Calculated properties

PBEsol gives Y2ZnAl in P4/mmm a volume of 22.3 Å³/atom.
HSE06 gives LaCoGe2Si in Fmm2 a volume of 17.7 Å³/atom.